DFT results

When B on Ga's site next to Ga on As's site in zinc-blende GaAs in F-43m (charge -1, spin 1/2, about Cs symmetry, nucleus: As with 4 Ga at 2.45 to 2.46 Å, 4.1 Å from the atom with the most spin, mean of 2 alike) is calculated with r²SCAN on HSE06 geometries (remark: the isotropic part lacks core polarization; in a test radical the isotropic part was over 25% off the all-electron value), the ⁷⁵As isotropic hyperfine coupling constant a_iso is 16.1 MHz and the axial component T of the As-75 hyperfine tensor (A∥ = a_iso + 2T) is 6.94 MHz.